Hf in solid solution in cubic ruthenium aluminide (Pm$\bar{3}$m) (element-rich limits at μ$_i$ = μ$_i$(pure element) or where a vacancy formation energy reaches zero, other compounds neglected) was studied in r2SCAN (remark: this method missed its lab check; this route is in doubt), where its equilibrium activation energy of diffusion by Ru vacancies, from its most stable site (Ru-rich) equals 5.90 eV, its equilibrium activation energy of diffusion by Al vacancies, from its most stable site (Ru-rich) equals 5.90 eV, its equilibrium activation energy of diffusion by Ru vacancies, from its most stable site (Al-rich) equals 2.50 eV and its equilibrium activation energy of diffusion by Al vacancies, from its most stable site (Al-rich) equals 8.19 eV.